Simulation summary

Compound & Symmetry & Case & Theory & Result & observed \\
\hline
HgMg$_2$Sb$_4$Zn & P2$_1$, monoclinic & - & r2SCAN meta-GGA & shear modulus μ 21 GPa; Young modulus 55 GPa & - \\
LaDyTi2O5S2 & C2/m & - & r2SCAN meta-GGA & high-frequency dielectric constant 6.20; lowest optical phonon frequency ω$_{opt}$(Γ) 57 1/cm; highest optical phonon frequency for q → 0 including the nonanalytic term 1024 1/cm & - \\
stannite CuZn2GaSe4 & I-42m & - & DD-RSH-CAM with spin-orbit coupling & calculated energy gap 2.39 eV & - \\
C$_2$Mo$_2$TiZn & P6$_3$/mmc, hexagonal & - & r2SCAN meta-GGA & incompressibility 222 GPa & - \\
AgHfLi$_2$Pt$_2$ & P4/mmm, tetragonal & - & r2SCAN meta-GGA & ρ$_{ph}$(300 K) along the best-conducting direction (r2SCAN) 8.06 micro-ohm cm; ρ$_{max}$/ρ$_{min}$ over crystal directions in r2SCAN 1.36; electrical resistivity due to phonon scattering at 77 K, calculated with Ziman's formula and the r2SCAN functional 1.84 micro-ohm cm; temperature coefficient of resistivity (TCR) due to electron-phonon scattering at 300 K, calculated with r2SCAN 0.351 % per K; r2SCAN Drude scattering time τ at 300 K 17.4 fs; Drude plasma frequency calculated with r2SCAN 5.63 eV & - \\
C$_3$ScW$_2$ & C2/m, monoclinic & - & r2SCAN meta-GGA & shear modulus μ 216 GPa; Young modulus 527 GPa & - \\
MoNO & Pmn2$_1$, orthorhombic & - & r2SCAN meta-GGA & volume 11.3 Å³/atom & - \\
HfOSe & P2$_1$3, cubic & - & G0W0 with spin-orbit coupling & calculated energy gap 3.51 eV & - \\
AlAsO$_4$ & Cmmm, orthorhombic & - & r2SCAN meta-GGA & mean linear thermal expansion coefficient at 300 K within the full quasi-harmonic approximation (r2SCAN) 6.2 ×10⁻⁶ K⁻¹; fraction of the positive contribution to thermal expansion canceled by modes with negative Grüneisen parameters at 300 K (r2SCAN) 0.00 %; r2SCAN lattice thermal conductivity to linear CTE ratio κ$_L$/α at 300 K 8.19 MW/m & - \\
CsGa$_5$Te$_8$ & I$\bar{4}$m2, tetragonal & temperature: 300 & derived from AMSET without the carriers' screening of phonons (r2SCAN's bands fitted to HSE06's, with spin-orbit coupling), and from the phonons' Boltzmann equation (r2SCAN+rVV10) & ZT_max (p-type, T = 600 K, κ$_{ph}$ scaled from 300 K) 0.52 & - \\
CuMoTi$_2$ & P4/mmm, tetragonal & (110) surface & r2SCAN meta-GGA & WF 4.40 eV & - \\
B$_2$O$_3$ & Aea2, orthorhombic & temperature: 300 & Boltzmann equation in r2SCAN & mean phonon thermal conductivity at 300 K calculated with the r2SCAN functional 62.6 W m⁻¹ K⁻¹; lattice thermal conductivity along the least conductive direction at 300 K (BTE, r2SCAN) 57.13 W m⁻¹ K⁻¹; ratio of maximum to minimum directional lattice thermal conductivity at 300 K from the Boltzmann transport equation with the r2SCAN functional 1.16; r2SCAN BTE mode-averaged phonon linewidth normalized by frequency at 300 K 0.57 %; off-diagonal share of the lattice thermal conductivity at 300 K from r2SCAN Boltzmann transport 0.64 % & B2O3 (amorphous): thermal conductivity 0.58 W/(m K) (300 K) \\